Simulation summary

HSE06 predicts that the Tiᵢ defect in germanium (at the measured lattice, charge +2, spin 1, about C3v symmetry, nucleus: Ti with 10 Ge at 2.57 to 2.93 Å, part of the defect and with the most spin) (remark: transition-metal guests' couplings missed their lab check; much of the isotropic part may be the PAW potential's error; the orbital term is left out, and may be large) has a principal ⁴⁷Ti hyperfine value (smallest in size) of 19.2 MHz, a principal ⁴⁷Ti hyperfine value (middle in size) of 19.2 MHz, a principal ⁴⁷Ti hyperfine value (largest in size) of 27.6 MHz and a core-polarization part of the isotropic ⁴⁷Ti hyperfine coupling of 39.5 MHz.